According to DFT (PBEsol), the (0001) surface plane of Mg2RuSn in P63/mmc (8.6 Å thin film) has an electronic density of states near the Fermi level (within about 0.2 eV) of 0.605 states/eV per atom.

According to DFT-LDA, NiCu2Si in I-4m2 has an electronic density of states near the Fermi level (within about 0.2 eV) of 0.414 states/eV per atom and an average electron speed at the Fermi level of 7.087 10⁵ m/s.

At the DFT (PBEsol) level, the (100) surface plane of AuAg2In in I4/mmm (8.2 Å thin film) (remark: doubtful) shows an electronic density of states near the Fermi level (within about 0.2 eV) of 0.381 states/eV per atom.

At the r2SCAN+rVV10 level, the (100) surface plane of CoPdP in P4/nmm (8.9 Å thin film) shows an electronic density of states near the Fermi level (within about 0.2 eV) of 0.503 states/eV per atom.

According to BEEF-vdW, the (110) surface plane of Ti5RhCo4 in P4/mmm (8.3 Å thin film) has an electronic density of states near the Fermi level (within about 0.2 eV) of 0.932 states/eV per atom, a spin polarization near E_F of 10.52 % and a maximum atom-resolved spin moment of 0.720 μB.

According to r2SCAN+SOC, the (100) surface plane of AuSn5P4 in I4/mmm (7.8 Å thin film) has an electronic density of states near the Fermi level (within about 0.2 eV) of 0.354 states/eV per atom.

At the DFT (PBEsol) level, the (11-20) surface plane of TiAlN2 in R-3m (8.7 Å thin film) shows an electronic density of states near the Fermi level (within about 0.2 eV) of 0.436 states/eV per atom.

According to BEEF-vdW, a sheet of NbMo2SSe5 in Cm (2 layers) has an electronic density of states near the Fermi level (within about 0.2 eV) of 0.412 states/eV per atom.